First-principles data

Formula	Symmetry	System	Functional	Remark	Substitutional energy [eV]
Pt₂S₂SeTe	Pm	Bi_Te defect, 1 in 8	PBE+D3(BJ)	-	0.04
Ga₇P₆As	Cm	Ge_Ga defect (site 2 of 4), 1 in 14	PW91	doubtful: it includes the strain energy of another functional's geometry	1.46
MgZn2S3	R3m	Al substituting for Zn (site 3 of 4), 1 in 16	DFT (PBEsol)	doubtful: it includes the strain energy of another functional's geometry	0.92
Cs₄Au₇Sn₂	R3̄m	In_Sn defect, 1 in 4	DFT (PBEsol)	-	0.29
PdNiSi	P31m	Cu_Si defect (next to 3 Ni and 6 Pd), 1 in 9	PET-OMat-S (machine-learned potential)	-	1.56
NbMoCN	P3m1	Hf_Nb defect, 1 in 9	DFT (PBE)	-	-0.01
S-phase MgCuAl₂	-	Cd_Al defect, 1 in 16	DFT (PBE)	doubtful: it includes the strain energy of another functional's geometry	0.45
HgBa2CuO4	P4/mmm	Y substituting for Ba, 1 in 8	DFT (PBEsol)	-	-1.73
Ir2SbAsS2	P21	Sn substituting for Sb, 1 in 4	DFT (PBEsol)	-	0.89
Y₃In₂Al₂GaN₈	Cm	Ti_Y defect (site 3 of 3), 1 in 6	DFT (PBE)	doubtful: it includes the strain energy of another functional's geometry	0.15
Ba2LaRuO6	R-3	Hf substituting for La, 1 in 4	PET-OMat-S (machine-learned potential)	-	-1.02
Li₃Au	Fm3̄m	Mg_Li defect (next to 8 Li), 1 in 24	DFT (PBEsol)	doubtful	-0.07
C15 NbCr₂	-	Ti_Nb defect, 1 in 8	AM05	doubtful: it includes the strain energy of another functional's geometry	-0.37
La2Sb	I4/mmm	Bi substituting for Sb, 1 in 10	DFT-LDA	doubtful: it includes the strain energy of another functional's geometry	0.39
PdAuSn₈	C2	Sb_Sn defect (site 2 of 2), 1 in 24	PET-MAD-S 1.6 (machine-learned potential)	-	0.13
Mg₂SSe	C2/m	P_S defect, under -2.4% of biaxial strain in the (11-20) plane ({110} on the underlying cubic axes), 1 in 9	vdW-DF-cx	doubtful: it includes the strain energy of another functional's geometry	3.19